Calculated properties

PBEsol predicts that rhombohedral Al2AsSb [R3m] has a formation energy from the elements of -0.2 eV/atom.
optB88-vdW gives tetragonal PbGeC2 [P-4m2] a mean atomic volume of 15 Å³ per atom.